Calculations on Ge-doped 4H-SiC (P6₃mc, 1.0×10²¹ cm⁻³, 2.08% of Si sites substituted) (periodic array of neutral dopants, site beside 4 C (hexagonal), at the undoped r2SCAN lattice, site symmetry 3m, no spin-orbit coupling) with TASK on r²SCAN geometries (remark: not checked against measurements; another form is close in energy, and other methods may prefer it) yield a free-carrier-to-dopant ratio n_free/N_dop (carriers in host bands) of 0.00.
Calculations on InAs (F-43m) with B on 6.25% of the In sites (1.1×10²¹ cm⁻³) (periodic array of neutral dopants, at the undoped r2SCAN+rVV10 lattice, no spin-orbit coupling) with HSE06 on r²SCAN geometries (remark: not checked against measurements) yield a free-carrier-to-dopant ratio n_free/N_dop (carriers in host bands) of 0.00, a theoretical undoped host band gap of 0.377 eV and a theoretical doped-supercell band gap (filled to empty bands, sampled k-points) of 0.182 eV.
With LAK on r²SCAN geometries, we obtain for Tl-doped In2O3 (Ia-3, 6.25% of In sites substituted, 1.9×10²¹ cm⁻³) (periodic array of neutral dopants, site beside 6 O, at the undoped r2SCAN lattice, site symmetry 2, no spin-orbit coupling) (remark: not checked against measurements; another form is close in energy, and other methods may prefer it) a free-carrier-to-dopant ratio n_free/N_dop (carriers in host bands) of 0.00.
Calculations on In2O3 in the Ia-3 structure with 3.12% substitution of In by Y (9.5×10²⁰ cm⁻³) (periodic array of neutral dopants, site beside 6 O, at the undoped r2SCAN lattice, site symmetry 2, no spin-orbit coupling) with TASK on r²SCAN geometries (remark: not checked against measurements; another form is close in energy, and other methods may prefer it) yield a free-carrier-to-dopant ratio n_free/N_dop (carriers in host bands) of 0.00.
With HSE06 on r²SCAN geometries, we obtain for β-Ga2O3 (space group C2/m) doped with 3.2×10²¹ cm⁻³ Al (8.33% substitution on the Ga sublattice) (periodic array of neutral dopants, site beside 6 O, at the undoped r2SCAN lattice, site symmetry m, no spin-orbit coupling) (remark: not checked against measurements; another form is close in energy, and other methods may prefer it) a free-carrier-to-dopant ratio n_free/N_dop (carriers in host bands) of 0.00 and a theoretical doped-supercell band gap (filled to empty bands, sampled k-points) of 4.200 eV.
Calculations on 3C-SiC (F-43m) with Sn on 3.12% of the Si sites (1.5×10²¹ cm⁻³) (periodic array of neutral dopants, at the undoped r2SCAN lattice, no spin-orbit coupling) with LAK on r²SCAN geometries (remark: not checked against measurements) yield a free-carrier-to-dopant ratio n_free/N_dop (carriers in host bands) of 0.00.
Calculations on β-Ga2O3 (space group C2/m) doped with 3.2×10²¹ cm⁻³ Lu (8.33% substitution on the Ga sublattice) (periodic array of neutral dopants, site beside 6 O, at the undoped r2SCAN lattice, no spin-orbit coupling) with HSE06 on r²SCAN geometries (remark: not checked against measurements) yield a free-carrier-to-dopant ratio n_free/N_dop (carriers in host bands) of 0.00, a theoretical undoped host band gap of 4.151 eV and a theoretical doped-supercell band gap (filled to empty bands, sampled k-points) of 4.445 eV.
With HSE06 on r²SCAN geometries, we obtain for SnO2 (P42/mnm) with a substitutional hafnium concentration of 1.1×10²¹ cm⁻³ (4.17% of the tin positions) (periodic array of neutral dopants, at the undoped r2SCAN lattice, no spin-orbit coupling) (remark: not checked against measurements) a free-carrier-to-dopant ratio n_free/N_dop (carriers in host bands) of 0.00, a theoretical undoped host band gap of 2.828 eV and a theoretical doped-supercell band gap (filled to empty bands, sampled k-points) of 2.983 eV.
Calculations on N-doped Si (Fd-3m, 9.2×10²⁰ cm⁻³, 1.85 at.% substitutional N) (periodic array of neutral dopants, at the undoped r2SCAN lattice, site symmetry 3m, no spin-orbit coupling) with LAK on r²SCAN geometries (remark: not checked against measurements; another form is close in energy, and other methods may prefer it; one dopant per cell can't show mixed charge states) yield a free-carrier-to-dopant ratio n_free/N_dop (carriers in host bands) of 0.00.
With r2SCAN, we obtain for ZnO (P63mc) with Sn on 2.08% of the Zn sites (8.8×10²⁰ cm⁻³) (periodic array of neutral dopants, at the undoped r2SCAN lattice, no spin-orbit coupling) (remark: not checked against measurements; one dopant per cell can't show mixed charge states) a free-carrier-to-dopant ratio n_free/N_dop (carriers in host bands) of 0.00.
Calculations on the 3C polytype of SiC (F-43m) with tin substituting for 6.25% of the carbon at a dopant density of 3.0×10²¹ cm⁻³ (periodic array of neutral dopants, at the undoped r2SCAN lattice, no spin-orbit coupling) with HSE06 on r²SCAN geometries (remark: not checked against measurements) yield a free-carrier-to-dopant ratio n_free/N_dop (carriers in host bands) of 0.00, a theoretical undoped host band gap of 2.223 eV and a theoretical doped-supercell band gap (filled to empty bands, sampled k-points) of 0.283 eV.
Calculations on Ge-doped 4H-SiC (P6₃mc, 1.3×10²¹ cm⁻³, 2.78% of Si sites substituted) (periodic array of neutral dopants, site beside 4 C (hexagonal), at the undoped r2SCAN lattice, site symmetry 3m, no spin-orbit coupling) with TASK on r²SCAN geometries (remark: not checked against measurements; another form is close in energy, and other methods may prefer it) yield a free-carrier-to-dopant ratio n_free/N_dop (carriers in host bands) of 0.00.
Calculations on InGaZnO4 (R3m) with Ti on 25% of the In sites (3.1×10²¹ cm⁻³) (crystal with Ga and Zn in separate layers, periodic array of neutral dopants, at the undoped r2SCAN lattice, no spin-orbit coupling) with HSE06 on r²SCAN geometries (remark: not checked against measurements; one dopant per cell can't show mixed charge states) yield a free-carrier-to-dopant ratio n_free/N_dop (carriers in host bands) of 0.00.
Calculations on Si3Ge (P-4m2) doped with nitrogen to 7.5×10²⁰ cm⁻³ (2.08% of the silicon sites) (ordered alloy, periodic array of neutral dopants, site beside 4 Si, at the undoped r2SCAN lattice, site symmetry m, no spin-orbit coupling) with LAK on r²SCAN geometries (remark: not checked against measurements; one dopant per cell can't show mixed charge states) yield a free-carrier-to-dopant ratio n_free/N_dop (carriers in host bands) of 0.00.
With r2SCAN, we obtain for SiGe (F-43m) with Sn replacing 3.12% of the Ge atoms (7.3×10²⁰ cm⁻³) (ordered alloy, periodic array of neutral dopants, at the undoped r2SCAN lattice, no spin-orbit coupling) (remark: not checked against measurements) a free-carrier-to-dopant ratio n_free/N_dop (carriers in host bands) of 0.00.
With LAK on r²SCAN geometries, we obtain for ZnO (P63mc) at a doping level of 1.2×10²¹ cm⁻³ (2.78% substitution of Zn by Ca) (periodic array of neutral dopants, at the undoped r2SCAN lattice, no spin-orbit coupling) (remark: not checked against measurements) a free-carrier-to-dopant ratio n_free/N_dop (carriers in host bands) of 0.00.
With TASK on r²SCAN geometries, we obtain for heavily bismuth-doped InAs (F-43m, 1.1×10²¹ dopant atoms/cm³ on 6.25% of the arsenic sites) (periodic array of neutral dopants, at the undoped r2SCAN+rVV10 lattice, no spin-orbit coupling) (remark: not checked against measurements) a free-carrier-to-dopant ratio n_free/N_dop (carriers in host bands) of 0.00.
Calculations on 4H-SiC (space group P6₃mc) with 1.56% of the C atoms replaced by Al (7.6×10²⁰ cm⁻³) (periodic array of neutral dopants, site beside 4 Si (hexagonal), at the undoped r2SCAN lattice, site symmetry 3m, no spin-orbit coupling) with LAK on r²SCAN geometries (remark: not checked against measurements; another form is close in energy, and other methods may prefer it; one dopant per cell can't show mixed charge states) yield a free-carrier-to-dopant ratio n_free/N_dop (carriers in host bands) of 0.00.
With LAK on r²SCAN geometries, we obtain for Sc-doped In2O3 (Ia-3, 6.25% of In sites substituted, 1.9×10²¹ cm⁻³) (periodic array of neutral dopants, site beside 6 O, at the undoped r2SCAN lattice, site symmetry 2, no spin-orbit coupling) (remark: not checked against measurements; another form is close in energy, and other methods may prefer it) a free-carrier-to-dopant ratio n_free/N_dop (carriers in host bands) of 0.00.
Calculations on Si3Ge (P-4m2) doped with tin to 2.5×10²⁰ cm⁻³ (0.694% of the silicon sites) (ordered alloy, periodic array of neutral dopants, site beside 2 Si and 2 Ge, at the undoped r2SCAN lattice, site symmetry mm2, no spin-orbit coupling) with LAK on r²SCAN geometries (remark: not checked against measurements; another form is close in energy, and other methods may prefer it) yield a free-carrier-to-dopant ratio n_free/N_dop (carriers in host bands) of 0.00.
Calculations on Ti-substituted SnO2 (P42/mnm, 3.12% of the Sn sublattice, dopant concentration 8.6×10²⁰ cm⁻³) (periodic array of neutral dopants, at the undoped r2SCAN lattice, no spin-orbit coupling) with TASK on r²SCAN geometries (remark: not checked against measurements) yield a free-carrier-to-dopant ratio n_free/N_dop (carriers in host bands) of 0.00.
Calculations on SnO2 (P42/mnm) with a substitutional lead concentration of 1.1×10²¹ cm⁻³ (4.17% of the tin positions) (periodic array of neutral dopants, at the undoped r2SCAN lattice, no spin-orbit coupling) with LAK on r²SCAN geometries (remark: not checked against measurements) yield a free-carrier-to-dopant ratio n_free/N_dop (carriers in host bands) of 0.00.
Calculations on In2O3 in the Ia-3 structure with 3.12% substitution of In by Ga (9.5×10²⁰ cm⁻³) (periodic array of neutral dopants, site beside 6 O, at the undoped r2SCAN lattice, site symmetry -3, no spin-orbit coupling) with HSE06 on r²SCAN geometries (remark: not checked against measurements; another form is close in energy, and other methods may prefer it) yield a free-carrier-to-dopant ratio n_free/N_dop (carriers in host bands) of 0.00 and a theoretical doped-supercell band gap (filled to empty bands, sampled k-points) of 2.555 eV.
Calculations on ZnO (P63mc) with Mg on 6.25% of the Zn sites (2.6×10²¹ cm⁻³) (periodic array of neutral dopants, at the undoped r2SCAN lattice, no spin-orbit coupling) with HSE06 on r²SCAN geometries (remark: not checked against measurements) yield a free-carrier-to-dopant ratio n_free/N_dop (carriers in host bands) of 0.00, a theoretical undoped host band gap of 2.514 eV and a theoretical doped-supercell band gap (filled to empty bands, sampled k-points) of 2.645 eV.